First-principles data

| Formula | Symmetry | Method | Remark | Mixing energy relative to LaYAl$_2$O$_6$ and LaYSc$_2$O$_6$ in the I$\bar{4}$2m structure [meV per atom] |
|---|---|---|---|---|
| tetragonal La$_2$Y$_2$Sc$_3$AlO$_{12}$ | P$\bar{4}$ | PBE | doubtful: it includes the strain energy of another functional's geometry | 9.127 |